## GaAlGe2Si4Te2 [R-3m]
hybrid DFT (HSE06) results
calculated electronic band gap: 1.18 eV